Ag3 Ti2 (space group #139) was studied in PBEsol, where its electronic density of states near the Fermi level (within about 0.4 eV) equals 0.989 states/eV per atom, its spin polarization around the Fermi energy equals 6.15 % and its maximum local spin moment equals 0.482 μ_B. Pt substituting for Pd in PdCu6Zn (space group P-6m2) (1 in 6) was studied in r2SCAN, where its substitution energy equals -0.3 eV. Within HSE06, the (101) surface of NiAu2Zn3 (space group P4/mmm) (8.6 Å film) (remark: doubtful: it includes the strain energy of another functional's geometry) is found to have a surface energy per unit area of 1.2 J m⁻². The (100) facet of Mg2 P4 Si1 Sn1 (space group #82) (14.5 Å thick film) was studied in LDA, where its E_vac − E_VBM equals 4.9 eV.